Calculated properties

compound & symmetry & case & method & remark & result & experimental value \\
\hline
CaBaHfZrO$_{6}$ & Pm & uniaxial [100] strain of +3%, laterally clamped & PBEsol & - & energy relative to the unstrained cell 7.317 meV/atom; uniaxial stress, positive in tension 5.716 GPa & - \\
VW$_{2}$N$_{3}$ & P$\bar{6}$m2 & - & PBE & - & lowest optical phonon at the zone centre (negative if imaginary) 100.6 cm⁻¹ & - \\
Hg2STe & P3m1 & +2% biaxial strain in the (0001) plane & r2SCAN & - & strain normal to the (0001) plane -1.652 % & - \\
Sn$_{5}$C$_{3}$ & P$\bar{4}$3m & - & PBEsol & - & density of states within about 0.2 eV of the Fermi level 0.237 states/eV per atom; shear modulus (Hill average) 37.01 GPa; Young's modulus (Hill average) 97.78 GPa; elastic constant C11 130.3 GPa; elastic constant C12 71.35 GPa; elastic constant C44 43.11 GPa & - \\
Sc$_{4}$In$_{3}$AlN$_{8}$ & Pm & - & PBEsol & - & volume 11.4 Å³ per atom & - \\
FeCoSi4 & Imma & - & r2SCAN & - & volume 12.6 Å³ per atom & - \\
α-Cr & - & - & r2SCAN & - & bulk modulus 287 GPa & bulk modulus 162.79 GPa (298 K) \\
In2GaSb2Bi & Imm2 & -4.5% uniaxial strain along [001] & LDA & - & uniaxial stress, positive in tension -1.558 GPa & - \\
LiBiBr$_{4}$ & - & sheet, biaxial strain ε$_{∥}$ = +0.5% & PBE & - & ionization potential 7.06 eV & - \\
Ni$_{2}$AuSn & P4$_{2}$/mmc & - & MACE-MPA-0 (machine-learned potential) & - & shear modulus (Hill average) 32.04 GPa; Young's modulus (Hill average) 89.45 GPa; highest zone-centre vibration of the computed cell 195.8 cm⁻¹; energy relative to the Fm-3m order 58.00 meV/atom & - \\
LaAgO$_{2}$ & R$\bar{3}$m & - & LDA & - & calculated band gap 2.90 eV & - \\
SrSc$_{2}$TiO$_{6}$ & R32 & same cell size and shape as BaSc$_{2}$TiO$_{6}$ & PBE & doubtful & hole mass (harmonic mean over directions) 1.741 m_e & - \\
W$_{4}$Se$_{3}$Te$_{5}$ & Pm & - & PBE+D3(BJ) & - & calculated band gap 0.00 eV & - \\
CdHgZn3S5 & R3m & +1.6% biaxial strain in the (0001) plane & PBEsol & - & hole mass (harmonic mean over directions) 0.321 m_e; energy relative to the unstrained cell 3.676 meV/atom; mean in-plane stress, positive in tension 1.805 GPa & - \\
Sb$_{2}$Ga$_{2}$P$_{3}$Cl$_{3}$ & Pmm2 & - & SevenNet-l3i5 (machine-learned potential) & - & formation energy -0.23 eV per atom & - \\
Ga$_{2}$NP & Cm & uniaxial [100] strain of +2%, laterally clamped & PBEsol & - & mean distance to the nearest neighbour 2.070 Å; shortest distance from P to its first shell of neighbours 2.286 Å; longest distance from P to its first shell of neighbours 2.450 Å & - \\